Simulation summary

1. Sn substituting for Si near the interface of SiO₂ on Si₃N₄, a-SiO₂ side, 1.2 Å from interface 2, local coordination 1 N + 3 O: HSE (remark: one site in one model; this method missed its lab check) trap energy E_T − E_V for the 0/-1 transition, with respect to the a-Si₃N₄ valence band 2.60 eV, (0/-1) charge transition level below the CBM of amorphous Si₃N₄ 1.85 eV, trap energy E_T − E_V for the 0/-1 transition, with respect to the a-SiO₂ valence band 4.93 eV, (0/-1) charge transition level below the CBM of amorphous SiO₂ 2.54 eV, trap energy E_T − E_V for the -1/-2 transition, with respect to the a-Si₃N₄ valence band 2.83 eV, (-1/-2) charge transition level below the CBM of amorphous Si₃N₄ 1.61 eV
2. bare α-Al2O3(0001), band of the Si-O stretch of O bonded to three Al and Si (mixed with the symmetric Al-O stretch of O bonded to three Al and Si; one mode per cell) at the reacting site after the step SiMe3Cl → SiMe3* + Cl*, 1.4 nm² cell: r2SCAN+rVV10 (remark: other bonds also changed, which the equation doesn't show; the product may have lower forms) mean bond distance of the stretching bonds 1.726 Å, axial component of the bond's Cartesian interatomic force constant 13.1 eV/Å², relative contribution of the named vibration to the band 58 %
3. C on O's site with added H near the interface of amorphous Al2O3 on amorphous In3GaZn2O8, 0.3 Å into the amorphous Al2O3 from interface 1: HSE (remark: one site in one model; includes a wider rearrangement of the stack; an unsure charge correction; the passivant doesn't stay bonded at the defect; not checked against measurements) passivation reaction energy at the midgap Fermi level of amorphous In₃GaZn₂O₈, chemical potential set by H₂ molecules (negative if exothermic) -2.07 eV
4. cubic yttrium sesquioxide, Bi_Y, charge -3, spin 1/2, on the Y site with 6 O at a mean 2.28 Å, about C1 symmetry, nucleus: O with 3 Y at 2.20 to 2.26 Å and 1 Bi at 2.36 Å, 2.36 Å from the atom with the most spin: DD-PBE0 on HSE06 geometries (remark: this charge is never the stable one) ¹⁷O hyperfine coupling (A_xx + A_yy + A_zz)/3 -16.5 MHz, ¹⁷O dipolar hyperfine coupling T (A∥ = a_iso + 2T) -7.84 MHz, ¹⁷O quadrupolar coupling constant C_Q -2.88 MHz, ∫(ρ↑ − ρ↓) dV over the atom's Voronoi cell 0.061 electrons
5. solid Ga₂O₃ (C2/m), etch reaction 1/2 Ga2O3(s) + 3 HCl(g) + NMe3(g) → GaCl3(NMe3)(g) + 1.5 H2O(g): r2SCAN+rVV10 overall ΔE per removed atom -1.71 eV
6. SiH₂I₂/Mo₃Si(110) (Si termination, CO precoverage 3.0 nm⁻²), A = 1.35 nm²: rev-vdW-DF2 (remark: this method missed its lab check on clean surfaces; it may split as it lands; an adsorbed state may be short-lived) ΔΔE_ads vs. clean surface (positive = weaker binding) 0.07 eV
7. hydroxyl-covered monoclinic ZrO₂(001) with a bridging OH density of 7.5 × 10¹⁴ cm⁻², Hf atom (in C6H16HfN2; bonded to 2 N, and to 3 O of the surface) of the adsorbed product of the step O-H* + O-Hf(NEtMe)3* → (O)2Hf(NEtMe)2* + HNEtMe (earlier: Hf(NEtMe)4 binds at O-H and loses NEtMe as HNEtMe), adsorption density 0.93 nm⁻²: r2SCAN+rVV10 (remark: the product may have lower forms) d_min(Hf–N) 2.04 Å, maximum Hf–N bond length 2.22 Å, min. Hf-O bond length (to surface) 1.98 Å, longest Hf–O bond length to the surface 2.04 Å, z − z(top heavy atom of the adsorbate-free surface) 0.9 Å
8. amorphous In-Ga-Zn-O (In:Ga:Zn = 2:1:2), H atom (neighbours Zn at 1.63 Å (which has 3 O), In at 1.88 Å (5 O); nearest O at 2.56 and 2.63 Å) at an O vacancy holding one H (charge +1; as H on metal; the missing O was bonded to 3 In and 1 Zn; nearest metals In at 1.8 Å, Zn at 2.0 Å, In at 2.2 Å, Ga at 3.5 Å and Zn at 3.7 Å): r²SCAN (remark: such values missed their lab check, which had only other elements; a learned potential made the glass; includes a lasting rearrangement of the glass) ²H quadrupole coupling constant C_Q 0.082 MHz, electric field gradient asymmetry parameter 0.23
9. 4H-carborundum (P6₃mc, No. 186), V_Si–Fᵢ pair, lowest-energy configuration for each charge state: DD-r2SCAN (remark: the spin is unsure; not checked against measurements) lowest eigenvalue of the elastic dipole tensor in charge state 0 (positive for lattice expansion) 9.3 eV, intermediate principal elastic dipole component, charge 0 (sign convention: positive = expansive) 9.3 eV, maximum eigenvalue of the elastic dipole tensor P_ij for q = 0 (positive = expansive) 13.4 eV
10. the reaction SiH3Cl* → SiH3* + Cl* on Ni/Si-terminated NiSi(111) precovered with 1.3 iPr-amd per nm², 1.54 nm² cell, iPr-amd: N,N'-diisopropylacetamidinate: RPBE//rev-vdW-DF2 (remark: the clean surface was searched harder than the layer; only an estimate, as no saddle converged; the clean surface's cell may differ in width; it binds differently on the clean surface) E_TS(covered) − E_TS(clean), both relative to the gas phase 0.27 eV
11. wurtzite GaN (P63mc), Be on Ga's site next to a vacancy of N, net spin 0 μB at charge +2 and 1 μB at charge +1: r²SCAN (remark: one charge is never the lowest (negative U); from an extrapolated curve; such barriers missed their lab check, and real ones can be far lower) E_b,n (classical, CC diagram, q = +2 before capture) 0.21 eV
12. amorphous Ga-Zn oxide (Ga:Zn = 2:1), O atom (bonded to 2 Ga and 1 Zn; 2.68 Å from the defect) at an O vacancy holding one H (charge -1; as H on metal; the missing O was bonded to 2 Ga and 1 Zn; nearest metals Ga at 1.6 Å, Zn at 1.8 Å, Ga at 3.1 Å, Zn at 3.4 Å and Ga at 3.5 Å): LAK on r2SCAN geometries (remark: such values missed their lab check; a learned potential made the glass; metals trap two of the electrons) oxygen-17 quadrupolar coupling C_Q 3.58 MHz
13. Si DB backed by three Si atoms near the Si(001)/HfO₂ interface, 0.7 Å into the Si from interface 2, the lower (001) face of Si against HfO2, total charge 0, reaction: Si-H + H2O → Si-OH + H2: RPBE (remark: one path at one site in one model; an end point may not be fully relaxed; the path dips below its end; not checked against measurements) energy difference between final and initial states, E_f − E_i -0.79 eV
14. a single Sb adatom on bare TaC(100): rev-vdW-DF2 (remark: the same calculation in r2SCAN+rVV10 missed its lab check on barriers) ΔE_hop, easy direction 0.895 eV
15. amorphous In-Ga-Zn-O (In:Ga:Zn = 5:1:3), 13 non-hydroxyl O atoms (those within 4 Å of the defect) at interstitial H (charge +1; as a hydroxyl; nearest metals In at 2.6 Å, In at 2.6 Å, In at 2.7 Å, In at 2.7 Å and In at 2.8 Å): r²SCAN (remark: not checked against measurements; a learned potential made the glass; without the cell's charged background, about 0.2 eV higher per unit of positive charge) average initial-state O 1s BE shift vs. the same atoms in the defect-free cell 0.11 eV
16. surface reaction CH₄(ads) → CH₃(ads) + H(ads) on ScSi(010) with mixed Sc/Si termination (c < a < b): RPBE//rev-vdW-DF2 forward barrier E_a,fwd, referenced to the adsorbed reactant 1.32 eV, E_TS − E(gas-phase reactant) 1.37 eV